[ωB97X-D3(BJ)] the gas-phase reaction SiCl3(CH2CH2CH3) + HOSiH2OSiH2OH → SiCl2(CH2CH2CH3)(OSiH2OSiH2OH) + HCl, second reactant: a molecular model of a pair of neighbouring silanols; surface modeled: silica: distance between the newly bonded Si and O atoms in the first product = 1.62 Å, MBO(Si–O) for the new bond in the first product = 1.22, Si Hirshfeld charge (reaction site, first product) = 0.44 e, new H–Cl bond length in the second product = 1.28 Å, Mayer bond order of the new H-Cl bond in the second product = 0.99
[r2SCAN meta-GGA] 4H-SiC (P63mc), B on Si's site next to O on C's site, 4H polytype, charge +1, on the Si site with 4 C at 1.88 to 1.89 Å and the C site with 4 Si at 1.88 to 1.90 Å, atom: C with 1 B at 1.63 Å and 3 Si at 1.91 to 1.92 Å, 1.6 Å from the defect: net Bader charge on C in the ground state = -2.61 e, shift in the QTAIM atomic charge of C from its value in the defect-free crystal = 0.12 e
[HSE06 hybrid DFT] interstitial hydrogen in amorphous indium gallium zinc oxide (In:Ga:Zn = 3:1:2) (remark: a learned potential made the glass; not checked against measurements; the RPA puts such levels lower in energy; some of its traps are shallow in r2SCAN, and may ionise in a larger cell): sample-to-sample standard deviation of the ε(+1/-1) charge transition level, each charge state at its most stable site = 0.14 eV
[ωB97M-V//r²SCAN+rVV10] mono-H-terminated Si(100)-(2×1) (one H bonded to each dimer atom), etch step (*Si)2(*SiH)SiH + HF(g) + H2O(g) → (*Si)2(*SiH)SiF + H2(g) + H2O(g) (HF replacing H, with H2O as the proton's relay), 1.18 nm² cell (remark: not checked against measurements): E_ads of both molecules together before reaction (negative if bound) = -0.72 eV, energy of reaction between the separated reactants and the separated products = -0.94 eV, reaction energy before product desorption, relative to the separated reactants = -1.37 eV, co-desorption energy of the two gaseous products = 0.43 eV